Simulation summary

KCdFBrCl (No. 6) / r²SCAN / alloy formation enthalpy from the P21/m parent compounds KCdFCl$_2$ and KCdFBr$_2$ 2.001 meV per atom
K$_2$Cd$_2$F$_2$Br$_3$Cl (No. 6) / HSE / alloy formation enthalpy from the P21/m parent compounds KCdFCl$_2$ and KCdFBr$_2$ 1.673 meV per atom